First-principles data

We ran DFT (r2SCAN) on La6RhIr2Pt (R3) and found that its product of resistivity and electron mean free path along the least favourable axis is 29.1 ×10⁻¹⁶ Ω m².
When TiIr3Zn2 (#65) is calculated with DFT (r2SCAN), the product of resistivity and electron mean free path along the least favourable axis is 20.1 ×10⁻¹⁶ Ω m².
We ran DFT (r2SCAN) on orthorhombic copper diselenide and found that its product of resistivity and electron mean free path along the least favourable axis is 16.2 ×10⁻¹⁶ Ω m².
We ran DFT (r2SCAN) on PtZn2 (#63) and found that its product of resistivity and electron mean free path along the least favourable axis is 16.0 ×10⁻¹⁶ Ω m².